- ZnNiGeO4 (P4122): harmonic phonons (r²SCAN+U, with PBEsol+U's Born charges) lowest ω_opt(Γ) (r2SCAN+U, < 0 if imaginary) 126 cm⁻¹, r2SCAN+U wavenumber of the highest optical mode at Γ excluding the non-analytical term 727 cm⁻¹, lowest vibrational frequency among modes that double the unit cell (r2SCAN with Hubbard U, negative for an unstable mode) 79 cm⁻¹, largest imaginary phonon frequency (r2SCAN+U, reported as negative, 0 if none) 0 cm⁻¹, phonon ω_max (r2SCAN+U) 727 cm⁻¹, centroid of the r2SCAN+U phonon DOS 385 cm⁻¹
- CuNiMnO4 (Imma, orthorhombic): harmonic phonons (r²SCAN+U, with PBEsol+U's Born charges) lowest ω_opt(Γ) (r2SCAN+U, < 0 if imaginary) 87 cm⁻¹, centroid of the r2SCAN+U phonon DOS 374 cm⁻¹, E_ZPE (r²SCAN+U) 69.5 meV per atom, phonon ω_max (r2SCAN+U) 681 cm⁻¹, average Cu force constant from r2SCAN with a Hubbard U correction 151 N/m, centroid of the Cu partial vibrational DOS (r2SCAN+U) 172 cm⁻¹